the reaction MoCp(CO)2(NO)(g) + 11 N2O(g) → Mo(s) + 7 CO2(g) + 5/2 H2(g) + 23/2 N2(g) | rev-vdW-DF2 (remark: this method missed its lab check, putting depositions too far uphill) | electronic reaction energy -26.77 eV | reaction free energy with each gas at 1 bar (200 °C) -33.58 eV | reaction free energy with each gas at 1 bar (300 °C) -34.80 eV | reaction free energy with each gas at 1 bar (400 °C) -36.05 eV